DFT results

With DFT-PBE, we obtain for the (110) facet of thortveitite-type Sc2Si2O7 (15.2 Å film) (remark: doubtful: it includes the strain energy of another functional's geometry) a surface energy γ of 0.78 J/m².

With DFT (LDA), we obtain for the (010) surface of In2SbAs (Cm) (13.4 Å film) (remark: doubtful: it includes the strain energy of another functional's geometry) a surface energy γ of 0.60 J/m².

With DFT-PBEsol, we obtain for the (110) facet of RuMo (Pm-3m) (11.0 Å film) (remark: doubtful: it includes the strain energy of another functional's geometry) a surface energy γ of 1.99 J/m².

Calculations on the (11-20) surface of ZnSiN2 (R3m) (4.6 Å film) with optB88-vdW (remark: doubtful: it includes the strain energy of another functional's geometry) yield a surface energy γ of 1.76 J/m².